- IrCuB (space group Fdd2), (331) surface: r²SCAN γ_surf 2.00 J/m²
- Sn3InNb12 (2 1 2) (space group Pmmm): r²SCAN γ_surf 1.95 J/m²
- Sn2In2CuAgS8 (0 0 1) (space group C2221): r2SCAN+rVV10 γ_surf 0.55 J/m²
- BaY2Te4 (space group Pnma), (100) surface: r2SCAN+rVV10 γ_surf 0.54 J/m²
- ordered Hf2.5Zr2.5Ga3 (1 1 1) (space group Amm2): r²SCAN γ_surf 2.01 J/m²
- SbTe2 (01-11) (space group P-3m1): r2SCAN+rVV10 γ_surf 0.30 J/m²
- HfBiSrKO6 (1 1 0) (space group F-43m): r²SCAN γ_surf 1.25 J/m²
- Pt5Sc3 (10-11) (space group P-62m): r²SCAN γ_surf 1.53 J/m²